Computed values

monoclinic ordered Sc0.5In0.125Ga0.25Al0.125N [No. 8] / WC / m_h* (harmonic average over directions) 0.614 mₑ / energy of mixing ΔE_mix (reference states: Sc4In3AlN8 and Sc4Ga3AlN8, both in space group Cm) 5.566 meV atom⁻¹
monoclinic magnesium metagermanate [No. 12] / PBE+D3(BJ) / m_h* (harmonic average over directions) 2.932 mₑ